DFT results

Task: estimate the LAK result for aluminum incorporated on the cobalt sublattice ($\mathrm{Al_{Co}}$) in Zr-Co-Ni compound Zr$_2$CoNi (P2$_1$/m, No. 11) (25% Al).
Answer: DOS near E$_F$ (about ±0.4 eV) 0.699 states/eV per atom

Task: estimate the HSE06 result for AuSnBi (F-43m) (remark: doubtful: it includes the strain energy of another functional's geometry).
Answer: enthalpy of formation -0.01 eV atom⁻¹

Task: estimate the optB88-vdW result for boron incorporated on the germanium sublattice ($\mathrm{B_{Ge}}$) in HgGeSb$_2$ (I-42d, No. 122) (25% B).
Answer: calculated energy of the lowest unoccupied state relative to the highest occupied state 0.000 eV

Task: estimate the HSE06 result for the (100) surface of Ag7Cu2 (P-1) (14.4 Å film) (remark: doubtful: a label or description may not fit the structure that was computed).
Answer: work function φ 4.03 eV

Q: What does BEEF-vdW give for a neutral hafnium self-interstitial ($\mathrm{Hf_{i}}$) in ordered Hf$_{0.5}$Zr$_{0.5}$In$_{0.5}$Al$_{0.5}$ (P4mm, No. 99) (32-atom cell, from the pure elements) (remark: doubtful: it includes the strain energy of another functional's geometry)?
A: The defect formation energy is 4.68 eV.

Task: estimate the HSEsol result for the (110) surface of TiTa2Ru4Al (P4/mmm) (10.9 Å film) (remark: doubtful: it includes the strain energy of another functional's geometry).
Answer: specific surface energy 2.69 J m⁻²

Q: What does HSE06+D3(BJ) give for NbSn$_2$S$_4$Se$_2$ (C2/m, No. 12)?
A: The DOS near E$_F$ (about ±0.4 eV) is 0.183 states/eV per atom.

Task: estimate the r²SCAN+SOC result for a neutral nitrogen monovacancy ($\mathrm{V_{N}}$) in Zr$_5$C$_3$N$_2$ (R-3m, No. 166) (40-atom cell, from the pure elements) (remark: doubtful: it includes the strain energy of another functional's geometry).
Answer: defect formation energy 3.48 eV

Q: What does r²SCAN+SOC give for P substituting for Te in Zr3Te (P4/mmm) (1 in 8)?
A: The substitutional energy is -0.39 eV.

Q: What does PBEsol give for a slab model of the (11-20) surface of Y-Pd-Cu-Zn compound Y$_4$PdCu$_2$Zn (about 7 Å thick ({110} on the underlying cubic axes), with Li for the outermost Cu) (remark: doubtful)?
A: The DOS near E$_F$ (about ±0.2 eV) is 0.947 states/eV per atom.

Q: What does HSE06 give for a (10-11)-oriented surface of Pd-Cu-In compound Pd$_2$CuIn$_4$ (R-3m, No. 166) (7.3 Å film)?
A: The calculated bandgap is 0.00 eV.

Task: estimate the LDA result for a (100)-oriented surface of rubidium chloride RbCl$_2$ (I4/mmm, No. 139) (9.0 Å film).
Answer: electron affinity 3.79 eV

Q: What does r²SCAN give for the (100) surface of Ca3Mg2Al7 (C2/m) (4.6 Å film) (remark: doubtful: it includes the strain energy of another functional's geometry)?
A: The specific surface energy is 0.88 J m⁻².

Task: estimate the LDA result for a (001) film of ZrTiSi (about 7 Å thick (on the ordered crystal's own axes)).
Answer: DOS near E$_F$ (about ±0.2 eV) 1.191 states/eV per atom

Q: What does PBEsol give for a (100)-oriented surface of W-Rh-Pt-Ni compound WRhPtNi (I-4m2, No. 119) (3.8 Å film)?
A: The work function φ is 5.26 eV.

Task: estimate the PBEsol result for a neutral arsenic monovacancy ($\mathrm{V_{As}}$) in B$_4$P$_2$AsSb (R3m, No. 160) (72-atom cell, from the pure elements).
Answer: defect formation energy 5.46 eV